amorphous InGaZnO4 of low density (5.24 g/cm³), 12 non-hydroxyl O atoms (those within 4 Å of the defect) at interstitial H (charge +1; as a hydroxyl; nearest metals Zn at 2.5 Å, Zn at 2.5 Å, In at 2.8 Å, In at 2.8 Å and Ga at 2.9 Å) | DFT (r2SCAN) (remark: not checked against measurements; a learned potential made the glass; includes a lasting rearrangement of the glass; without the cell's charged background, about 0.2 eV higher per unit of positive charge) | mean initial-state chemical shift in O 1s binding energy with respect to the same sites in the defect-free host 0.04 eV
amorphous oxide with a metal composition of In:Ga:Zn = 1:4:1, 13 O atoms (those within 4 Å of the defect) at an O vacancy holding one H (charge -1; as H on metal; the missing O was bonded to 3 Ga; nearest metals Ga at 1.8 Å, Ga at 2.2 Å, Ga at 2.4 Å, Ga at 2.8 Å and Zn at 3.2 Å) | DFT (r2SCAN) (remark: not checked against measurements; a learned potential made the glass; it may ionize in a larger cell; metals trap two of the electrons, and in HSE06 such forms are almost never as stable as charge +1; without the cell's charged background, about 0.2 eV higher per unit of positive charge) | mean initial-state chemical shift in O 1s binding energy with respect to the same sites in the defect-free host -0.19 eV
amorphous oxide with a metal composition of In:Ga:Zn = 2:1:1, 11 non-hydroxyl O atoms (those within 4 Å of the defect) at interstitial H (charge +1; as a hydroxyl; nearest metals Ga at 2.4 Å, In at 2.7 Å, In at 2.8 Å, Ga at 2.9 Å and Zn at 3.0 Å) | DFT (r2SCAN) (remark: not checked against measurements; a learned potential made the glass; without the cell's charged background, about 0.2 eV higher per unit of positive charge) | mean initial-state chemical shift in O 1s binding energy with respect to the same sites in the defect-free host 0.14 eV
amorphous oxide with a metal composition of In:Ga:Zn = 4:2:3, 12 non-hydroxyl O atoms (those within 4 Å of the defect) at interstitial H (charge -1; as a hydroxyl; nearest metals In at 2.6 Å, In at 2.7 Å, In at 2.8 Å, In at 2.8 Å and Zn at 3.1 Å) | DFT (r2SCAN) (remark: not checked against measurements; a learned potential made the glass; it may ionize in a larger cell; metals trap two of the electrons, and in HSE06 such forms are almost never as stable as charge +1; includes a lasting rearrangement of the glass; without the cell's charged background, about 0.2 eV higher per unit of positive charge) | mean initial-state chemical shift in O 1s binding energy with respect to the same sites in the defect-free host -0.22 eV